Crystal & Symmetry & System & Method & Result \\
\hline
tetragonal BaMg$_2$Ge$_2$ (barium magnesium germanide) & I4/mmm, #139 & - & r2SCAN & majority-minus-minority spin polarisation of the current 0.00 %; ħω_p (minimum over directions) 1.93 eV; ω$_p$ (maximum over directions) 1.98 eV; product of bulk resistivity and electron mean free path 63.4 10⁻¹⁶ Ω m²; ρ × λ (best axis) 60.0 10⁻¹⁶ Ω m²; (ρλ)_max (worst axis) 65.2 10⁻¹⁶ Ω m² \\
hexagonal Mg$_3$ReH$_7$ (magnesium rhenium hydride) & P6$_3$/mmc, #194 & - & DD-r2SCANH with spin-orbit coupling & bandgap difference (lowest direct − fundamental, DD-r2SCANH) 0.05 eV \\
chalcopyrite ZnGeSb$_2$ & - & (110) surface plane & PBEsol & γ$_{surf}$ 0.58 J/m^2 \\
tetragonal CuMg$_2$InS$_4$ (copper magnesium indium sulfide) & I$\bar{4}$2m, #121 & - & strained cells' levels (r2SCAN, without spin-orbit coupling) & valence-band deformation potential 1.3 eV \\
orthorhombic Mn$_2$Co$_3$Si (manganese cobalt silicide) & Cmmm, #65 & - & r2SCAN+DMFT at 600 K with a fixed double counting, paramagnetic, with an assumed rate for phonons & DMFT resistivity at 600 K 189 μΩ cm; DMFT thermopower in the paramagnetic state at 600 K -3 μV K⁻¹ \\
monoclinic Na$_2$Ni$_3$O$_6$ (sodium nickel oxide) & C2/m, #12 & - & r2SCAN+U & shear modulus of elasticity 66 GPa; E 165 GPa \\
rhombohedral As6 O24 Sr1 Zr4 & R$\bar{3}$, #148 & - & r2SCAN & shear modulus of elasticity 36 GPa; E 87 GPa \\
ScZrRu2 & Fm-3m & - & Meep, on r2SCAN & polarization extinction ratio (PER) of the wire grid at 248 nm 31.2 dB; WGP transmittance at 248 nm 52 % \\
tetragonal CaCd$_4$O$_5$ (calcium cadmium oxide) & I4/m, #87 & - & r2SCAN & ΔH$_f$ -1.66 eV/atom \\
orthorhombic ScPt$_2$Si (scandium platinum silicide) & Cmcm, #63 & (110) surface plane & r2SCAN+rVV10 & work function φ 3.17 eV \\
ScRhP & Pnma & - & r2SCAN+rVV10 & cell volume per atom 15.0 Å³/atom \\
cubic CaAl$_2$O$_4$ (calcium aluminum oxide) & Fd$\bar{3}$m, #227 & - & Boltzmann equation in r2SCAN & relative coherence contribution to the lattice thermal conductivity at 300 K (BTE, r2SCAN) 14.00 %; ratio of maximum to minimum directional lattice thermal conductivity at 300 K from the Boltzmann transport equation with the r2SCAN functional 1.00; lattice contribution to the thermal conductivity along the least conducting axis at 300 K, calculated by solving the BTE with the r²SCAN functional 7.70 W m-1 K-1; mean relative spectral width of the phonon modes at 300 K from Boltzmann transport theory at the r²SCAN level 3.70 %; r2SCAN direction-averaged lattice thermal conductivity κ$_L$ at 300 K 7.7 W m-1 K-1 \\
rhombohedral Ge1 Sc3 Te2 & R$\bar{3}$m, #166 & (01$\bar{1}$5) surface plane & r2SCAN & γ$_{surf}$ 0.85 J/m^2 \\
orthorhombic La$_2$CuInS$_5$ (lanthanum copper indium sulfide) & Pnma, #62 & - & HSE06 & ΔH$_f$ -1.64 eV/atom \\
SrPbO2 & P21/c & - & r2SCAN & shear modulus of elasticity 32 GPa; E 80 GPa \\
NbMoSe4 & P-6m2 & - & optB86b-vdW & cell volume per atom 21.0 Å³/atom \\